When F on O's site next to Ga on Al's site in alpha-Al2O3 (R-3c) (charge 0, spin 1/2, about C1 symmetry, nucleus: O with 3 Al at 1.82 to 1.92 Å and 1 Ga at 1.94 Å, 1.94 Å from the atom with the most spin) is calculated with r2SCAN on HSE06 geometries (remark: this charge is never the stable one), the e²qQ/h for ¹⁷O is 1.98 MHz and the atomic spin population (Voronoi partitioning) is 0.095 electrons.
We ran r2SCAN on HSE06 geometries on aluminum on the hafnium site next to fluorine on the oxygen site in ferroelectric orthorhombic HfO2 (charge +1, spin 1/2, on the O site with 3 Hf at a mean 2.10 Å, about C1 symmetry, nucleus: O with 3 Hf at 2.01 to 2.21 Å, 2.78 Å from the atom with the most spin) (remark: a lower, rearranged state exists; the electron may be partly the host's own) and found that its e²qQ/h for ¹⁷O is 1.61 MHz and its atomic spin population (Voronoi partitioning) is 0.038 electrons.
We ran r2SCAN on HSE06 geometries on Co on Zr's site in monoclinic ZrO2 (P21/c) (charge +2, spin 5/2, about C1 symmetry, nucleus: O with 3 Zr at 2.15 to 2.23 Å, 2.93 Å from the atom with the most spin) (remark: a lower, rearranged state exists; the ground state is unsure) and found that its e²qQ/h for ¹⁷O is -11.4 MHz and its atomic spin population (Voronoi partitioning) is 0.709 electrons.
We ran r2SCAN on HSE06 geometries on fluorine on the oxygen site next to magnesium on the gallium site in beta-Ga2O3 (charge +1, spin 1/2, on the O site with 3 Ga at a mean 1.91 Å and the Ga site with 6 O at a mean 2.00 Å, about C1 symmetry, nucleus: O with 2 Ga at 1.92 to 2.11 Å and 1 Mg at 2.13 Å, with the most spin) and found that its e²qQ/h for ¹⁷O is -11.0 MHz and its atomic spin population (Voronoi partitioning) is 0.735 electrons.
When iron on the hafnium site in ordered Hf0.5Zr0.5O2 (Pc) (polar orthorhombic phase, Hf and Zr in alternate (001) planes, charge +1, spin 5/2, about C1 symmetry, nucleus: O with 1 Fe at 1.86 Å and 2 Zr at 2.10 to 2.25 Å, 1.86 Å from the atom with the most spin) is calculated with r2SCAN on HSE06 geometries (remark: a lower, rearranged state exists), the e²qQ/h for ¹⁷O is -5.00 MHz and the atomic spin population (Voronoi partitioning) is 0.086 electrons.